crystal & case & method & average QTAIM atomic charge of Mg [e] & average QTAIM atomic charge of Hf [e] & average QTAIM atomic charge of Zr [e] & average QTAIM atomic charge of O [e] \\
\hline
antipolar orthorhombic (Pbca) Hf₀.₅Zr₀.₅O₂ doped with 6.25 cat.% Mg, charge-compensated by oxygen vacancies on 3.12% of the O sites & on a (111) polar-phase template at -2% epitaxial strain, in its own energetically favored orientation, one Hf₁₅Zr₁₅Mg₂O₆₂ quasirandom configuration & r2SCAN+rVV10 & 1.77 & 2.72 & 2.68 & -1.36 \\